Calculated properties

monoclinic hafnium oxide, Rhᵢ, net spin 1 μB at charge 0 and 0 μB at charge -1; DFT-r2SCAN (remark: one charge is never the lowest (negative U); such values missed their lab check); relaxation energy in charge state 0, from the equilibrium geometry of charge state -1: 1.14 eV; relaxation energy in charge state -1, from the equilibrium geometry of charge state 0: 1.66 eV